crystal & space group & method & calculated band gap [eV] \\
\hline
RbKZnH4 & Cmcm, no. 63 & HSE06 & 4.30 \\
actinium(III) iodide & P63/m, no. 176 & HSE06 & 3.73 \\